Simulation summary

bare Mo(110) versus α-cristobalite SiO2(101) with 4.9 NH2 per nm², initial uptake of MoCl5 after the inhibitor aniline (100 Pa; a full layer wherever it stays), at 10 Pa precursor by transition-state theory on optB88-vdW//r2SCAN+rVV10 (no better than guessing on published processes) (remark: r2SCAN+rVV10 missed its lab check on sticking probabilities; first steps on ideal surfaces, not a film's selectivity; the slab has a lower form; this approach missed its lab check on selectivity) => log10 of the uptake rate on Mo(110) over that on aminated cristobalite (250 °C) 0.0, log10 of the uptake rate on Mo(110) over that on aminated cristobalite (550 °C) -1.9